Computed values

When Ba8SiGe3O16 (No. 6) is calculated with DFT-LDA (remark: doubtful: it includes the strain energy of another functional's geometry), the ΔE_mix vs. Pnma Ba2SiO4 and Pnma Ba2GeO4 is 2.583 meV per atom.